{"compound": "Al2 Ga2 Li1", "space_group": "I4/mmm, tetragonal", "system": "wavelength: 250, thickness: 10", "method": "PBEsol, from the optical spectrum", "plasma frequency of the conduction electrons [eV]": 5.54}
{"compound": "C2 Sc1 Ta1", "space_group": "R-3m, rhombohedral", "method": "r²SCAN, from the optical spectrum", "plasma frequency of the conduction electrons [eV]": 3.72}